r²SCAN-D4//ωB97X-D3(BJ) predicts that the exchange reaction ScCl3(g) + SiH2Cl2(g) → ScHCl2(g) + SiHCl3(g) (remark: not checked against measurements) has a reaction enthalpy at 298 K of 132.8 kJ/mol.
CCSD(T)//PBE0-D3(BJ) predicts that the gas-phase reaction Al(C2H5)2Cl → Al(C2H5) + CH3CH2Cl (remark: not checked against measurements) has a reaction enthalpy at 298 K of 320.8 kJ/mol.
r²SCAN-D4//PBE0-D3(BJ) predicts that the gas-phase reaction IrH(CO)4 → IrH(CO)3 + CO (remark: not checked against measurements) has a reaction enthalpy at 298 K of 129.1 kJ/mol.
PW6B95-D3(BJ)//ωB97X-D3(BJ) predicts that the exchange reaction TiBr4(g) + AlCl3(g) → TiBr3Cl(g) + AlBrCl2(g) (remark: not checked against measurements) has a reaction enthalpy at 298 K of 2.7 kJ/mol.
ωB97M-V//ωB97X-D3(BJ) predicts that the gas-phase protolysis Pt(CH3)2(cod) + CH3OH → Pt(CH3O)(CH3)(cod) + CH4 (cod: 1,5-cyclooctadiene) (remark: this method missed its lab check on transition metals' reaction enthalpies) has a reaction enthalpy at 298 K of -26.5 kJ/mol, a Gibbs energy of reaction at 100 °C and 1 bar of -14.5 kJ/mol, a Gibbs energy of reaction at 200 °C and 1 bar of -11.1 kJ/mol, a Gibbs energy of reaction at 300 °C and 1 bar of -7.6 kJ/mol and a Gibbs energy of reaction at 400 °C and 1 bar of -4.0 kJ/mol.
CCSD(T)//ωB97X-D3(BJ) gives the gas-phase reaction Al(CH3)3 + H2O2 → Al(CH3)2(OOH) + CH4 a reaction enthalpy at 298 K of -162.7 kJ/mol.
CCSD(T)//ωB97X-D3(BJ) gives the gas-phase reaction H2O + Si(NH2)4 → NH3 + Si(OH)(NH2)3 (second reactant: a molecular model of an amino group; surface modeled: silicon nitride) (remark: not checked against measurements) a reaction enthalpy at 298 K of -44.4 kJ/mol.
ωB97M(2)//PBE0-D3(BJ) gives the gas-phase reaction SbH2(OiPr) → SbH3 + Me2CO (remark: not checked against measurements) a reaction enthalpy at 298 K of 50.4 kJ/mol.
ωB97M(2)//PBE0-D3(BJ) gives the gas-phase reaction AlH2(SH) → AlH + H2S (remark: not checked against measurements) a reaction enthalpy at 298 K of 225.4 kJ/mol.
PBE0-D3(BJ) predicts that the gas-phase reaction B(OEt)3 + H2S → B(OEt)2(SH) + EtOH (remark: not checked against measurements) has a reaction enthalpy at 298 K of 62.1 kJ/mol and a reaction entropy at 298 K and 1 bar of 31 J/(mol K).
r²SCAN-D4//ωB97X-D3(BJ) predicts that the gas-phase ligand exchange TiI4 + SiCl4 → TiClI3 + SiCl3I (remark: not checked against measurements) has a reaction enthalpy at 298 K of 10.0 kJ/mol.
ωB97M-V//PBE0-D3(BJ) gives the gas-phase reaction Zr(NHEt)(NMe2)3 → ZrH(NMe2)3 + HN=CHMe (remark: not checked against measurements) a reaction enthalpy at 298 K of 175.9 kJ/mol, a Gibbs energy of reaction at 298 K and 1 bar of 129 kJ/mol, a Gibbs energy of reaction at 500 K and 1 bar of 95 kJ/mol and a Gibbs energy of reaction at 700 K and 1 bar of 59 kJ/mol.
ωB97M-V//ωB97X-D3(BJ) gives the gas-phase silylation AlH(CH3)2 + Si2H6 → Al(SiH3)(CH3)2 + SiH4 (remark: not checked against measurements) a reaction enthalpy at 298 K of -1.2 kJ/mol, a Gibbs energy of reaction at 100 °C and 1 bar of -0.5 kJ/mol, a Gibbs energy of reaction at 200 °C and 1 bar of 0.3 kJ/mol, a Gibbs energy of reaction at 300 °C and 1 bar of 1.2 kJ/mol and a Gibbs energy of reaction at 400 °C and 1 bar of 2.2 kJ/mol.
ωB97M(2)//PBE0-D3(BJ) predicts that the gas-phase reaction P(OiPr)3 + NH3 → P(NH2)(OiPr)2 + iPrOH (remark: not checked against measurements) has a reaction enthalpy at 298 K of 44.7 kJ/mol.
r²SCAN-D4//ωB97X-D3(BJ) predicts that the gas-phase reaction ScCl3 + N2H4 → Sc(NH2NH)Cl2 + HCl (remark: the same calculation in ωB97M-V missed its lab check on transition metals' reaction enthalpies) has a reaction enthalpy at 298 K of 22.0 kJ/mol.
ωB97M-V//PBE0-D3(BJ) predicts that the gas-phase reaction Rh(thd)(C2H4)2 + NH3 → Rh(NH2)(C2H4)2 + Hthd (thd: 2,2,6,6-tetramethyl-3,5-heptanedionato) (remark: not checked against measurements) has a reaction enthalpy at 298 K of 171.6 kJ/mol, a Gibbs energy of reaction at 298 K and 1 bar of 154 kJ/mol, a Gibbs energy of reaction at 500 K and 1 bar of 140 kJ/mol and a Gibbs energy of reaction at 700 K and 1 bar of 126 kJ/mol.
r²SCAN-D4//ωB97X-D3(BJ) predicts that the protonolysis reaction TiCl4 + (CH3)2NNH2 → Ti(CH3N(CH3)NH)Cl3 + HCl in the gas phase (remark: the same calculation in ωB97M-V missed its lab check on transition metals' reaction enthalpies) has a reaction enthalpy at 298 K of -3.1 kJ/mol.
ωB97M(2)//PBE0-D3(BJ) gives the gas-phase reaction La(iPrCp)3 + HF → La(iPrCp)2F + iPrCpH (remark: not checked against measurements) a reaction enthalpy at 298 K of -3.8 kJ/mol.
PBE0-D3(BJ) gives the gas-phase reaction GaMe2(OiPr) → GaHMe2 + Me2CO (remark: not checked against measurements) a reaction enthalpy at 298 K of 120.3 kJ/mol and a reaction entropy at 298 K and 1 bar of 171 J/(mol K).
ωB97M-V//PBE0-D3(BJ) predicts that the gas-phase reaction W(NEt2)6 + H2O → W(NEt2)5(OH) + HNEt2 (remark: not checked against measurements) has a reaction enthalpy at 298 K of -81.9 kJ/mol, a Gibbs energy of reaction at 298 K and 1 bar of -102 kJ/mol, a Gibbs energy of reaction at 500 K and 1 bar of -116 kJ/mol and a Gibbs energy of reaction at 700 K and 1 bar of -131 kJ/mol.
CCSD(T)//PBE0-D3(BJ) gives the gas-phase reaction GaH3 + HF → GaH2F + H2 a reaction enthalpy at 298 K of -83.4 kJ/mol.
PW6B95-D3(BJ)//ωB97X-D3(BJ) predicts that the gas-phase reaction MoOF4 + Si(O)(OSiH3)2 → MoO(OSiF(OSiH3)2)F3 (second reactant: a molecular model of a silanone, which is an Si=O; surface modeled: silica) (remark: not checked against measurements; the new group bends back onto the metal, which a surface may not allow) has a reaction enthalpy at 298 K of -348.9 kJ/mol.
ωB97M-V//PBE0-D3(BJ) predicts that the gas-phase reaction MoHCl3 → MoCl2 + HCl (remark: not checked against measurements) has a reaction enthalpy at 298 K of 186.1 kJ/mol, a Gibbs energy of reaction at 298 K and 1 bar of 142 kJ/mol, a Gibbs energy of reaction at 500 K and 1 bar of 112 kJ/mol and a Gibbs energy of reaction at 700 K and 1 bar of 83 kJ/mol.
CCSD(T)//PBE0-D3(BJ) predicts that the gas-phase reaction GeH3(vinyl) → GeH2 + C2H4 (remark: not checked against measurements) has a reaction enthalpy at 298 K of 137.2 kJ/mol.